Formula  Theory  Remark  Segregation energy from the same defect in bulk TaN (negative if bound) [eV]
diffusion of the interstitial Al along the (11-21) twin boundary in WC-type TaN  RPBE  not checked against measurements; some host atoms leave their sites in the lowest form  -5.90